Calculations on a Zn atom (bonded to 4 O; 3.98 Å from the defect) at an O vacancy holding one H (charge +1; as H on metal; the missing O was bonded to 1 In and 3 Zn; nearest metals Zn at 1.9 Å, Zn at 1.9 Å, In at 2.4 Å, Zn at 2.8 Å and In at 3.0 Å) in amorphous In-Zn-O with In:Zn = 1:2 with DFT-r2SCAN (remark: such values missed their lab check; a learned potential made the glass; includes a lasting rearrangement of the glass) yield a ⁶⁷Zn quadrupolar coupling constant C_Q of 37.9 MHz and a η (EFG) of 0.25. With DFT-r2SCAN, we obtain for a Zn atom (with a share of the trapped electrons; neighbours O at 1.92, 1.96 and 2.11 Å; nearest metal Ga at 2.42 Å; 2.41 Å from the defect) at interstitial H (charge -1; as a hydroxyl; nearest metals Zn at 2.4 Å, Zn at 2.5 Å, Ga at 2.6 Å, Ga at 2.7 Å and Zn at 2.7 Å) in amorphous Ga-Zn-O with Ga:Zn = 1:1 (remark: such values missed their lab check; a learned potential made the glass; metals trap two of the electrons; includes a lasting rearrangement of the glass) a ⁶⁷Zn quadrupolar coupling constant C_Q of -22.0 MHz and a η (EFG) of 0.60.